Simulation summary

According to r2SCAN, Ag3PdZn2Si4 in C2 (remark: doubtful: the cell and its end members may not have kept one structure) has a mixing enthalpy with respect to C2/m Pd2ZnSi2 and C2/m Ag2ZnSi2 of -4.499 meV per atom.

At the r²SCAN+D3(BJ)-ATM level, AgPdZnSi2 (silver palladium zinc silicide) in C2, no. 5 (remark: doubtful) shows a mixing enthalpy with respect to C2/m Pd2ZnSi2 and C2/m Ag2ZnSi2 of 6.015 meV per atom.